Calculated properties

| compound | functional | frequency of the lowest Γ-point optical mode (negative values denote imaginary frequencies) [cm^-1] |
|---|---|---|
| zircon-type BTaO4 | SevenNet-l3i5 (machine-learned potential) | 154.4 |